Compound	Case	Theory	Remark	Mean ICOHP of the intact back bonds to As before the modification (surface In bonded to 1 Cl of the added atoms) [eV]	Mean ICOHP of the intact back bonds to As after the modification (surface In bonded to 1 Cl of the added atoms) [eV]
Cl/In₀.₅Ga₀.₅As(110) with 5.5 Cl atoms nm⁻² adsorbed on the originally clean surface	cell area 1.46 nm²	r2SCAN+rVV10	a rebuilt layer, which a real surface needn't reach; from a provisional projection; the alloy is an ordered stand-in	-4.36	-4.39